Simulation summary

Q: What does SevenNet-0 (machine-learned potential) give for Pd2Ir3Ni2 (space group R3m)?
A: The bulk modulus B0 is 245 GPa.

Task: estimate the GGA-PBEsol result for Y3Co4As4 (yttrium cobalt arsenide) (space group Immm).
Answer: bulk modulus B0 136 GPa

Task: estimate the r²SCAN result for Mg3PdGa2Al3 (space group P-62m).
Answer: bulk modulus B0 77 GPa

Q: What does r²SCAN give for ScBiO3 (space group Cc) (+0.75% uniaxial strain along [001]) (remark: doubtful)?
A: The harmonic mean of the directional hole effective masses is 1.790 mₑ.

Task: estimate the r²SCAN result for Pt5Ni3 (space group Cmmm) (no spin) (remark: doubtful: it includes the strain energy of another functional's geometry).
Answer: total energy relative to the FM-initialised calculation 117.4 meV per Ni atom

Q: What does RS-DDH give for Ba2LaTaO6 (barium lanthanum tantalum oxide) (space group R-3) (ε_[1-100] = +1.5%, uniaxial) (remark: doubtful: the cells may differ in a second way, such as a distortion that only some of them made, so their differences needn't come from the stated change)?
A: The calculated VBM–CBM gap is 5.51 eV.

Task: estimate the GGA-PBEsol result for intermetallic Co4PtCu (space group P-6).
Answer: density of electronic states g(E) within roughly 0.2 eV on either side of the Fermi level 0.907 states/eV per atom, electron spin polarization in an energy window around EF -67.56 %, largest local magnetic moment (spin contribution) 1.706 Bohr magnetons, E_MAE (easy axis > 0) -0.048 meV atom⁻¹, MAE per unit volume (positive for easy-axis anisotropy) -0.678 MJ/m³ and orbital magnetic moment μL of the most magnetic species 0.071 Bohr magnetons

Task: estimate the rev-vdW-DF2 result for ZnLaGeI (space group R-3m).
Answer: cell volume per atom 29.1 Å³/atom